Simulation summary

[PET-OMat-S (machine-learned potential)] V3WAl2C2 (space group P3m1): second-order elastic constant C44 = 132.2 GPa, Poisson's ratio (Voigt–Reuss–Hill average) = 0.216, longitudinal wave speed cL in a polycrystal = 6.948 km s⁻¹, shear sound speed (polycrystalline) = 4.179 km s⁻¹, elastic-constant Debye temperature TD = 594.4 K
[HSE06 hybrid DFT] LaOsSi3 (space group I4mm), -3% biaxial strain in the (001) plane, other dimensions held (remark: without LO-TO splitting): highest phonon wavenumber at q = 0 (without LO–TO splitting) = 439 1/cm
[rev-vdW-DF2] MoNi3 (space group Pm-3n): ΔHf = -0.06 eV per atom
[HSE06 hybrid DFT] Ta5In3 (space group Cmmm): lowest q = 0 optical phonon frequency ν_opt (minus sign if imaginary) = 88.72 1/cm
[HSE06+BSE] Mg3ZnO4 (space group R-3m): Eb^exc of the direct-exciton ground state = 0.577 eV, n at 589 nm including e–h interaction = 1.899
[HSE06 hybrid DFT] ScZn2 (space group Fd-3m) (remark: doubtful: it includes the strain energy of another functional's geometry): energy difference ΔE with respect to the P6/mmm phase = 27.48 meV atom⁻¹
[HSE06 hybrid DFT] BaLaCoSe4 (space group I4mm): ΔHf = -1.45 eV per atom
[DFT (PBEsol)] Ca5As5P3 (space group Cm): volume = 23.5 Å^3/atom